Calculated properties

With DFT-r2SCAN, we obtain for V3MoC4 (space group No. 139) a ΔHf of -0.4 eV per atom.
Calculations on KSbF6 (space group R-3) with DFT-HSE06 yield a ΔHf of -2.7 eV per atom.
Calculations on Nb3Mn8Zn (space group P3m1) with DFT-PBEsol yield a ΔHf of -0.2 eV per atom.
With RPA@r2SCAN, we obtain for Mg2NiLi (space group No. 225) a ΔHf of -0.1 eV per atom.
With DFT-r2SCAN, we obtain for In5C3P (space group No. 186) a ΔHf of 0.6 eV per atom.
Calculations on Ni2GeSe4 (space group No. 227) with DFT-PBEsol yield a ΔHf of -0.3 eV per atom.
With MS-B86bl, we obtain for EuPd2Si2 (space group No. 129) a ΔHf of -0.8 eV per atom.
Calculations on RbLi6VO6 (space group No. 166) with PBE+U yield a ΔHf of -2.2 eV per atom.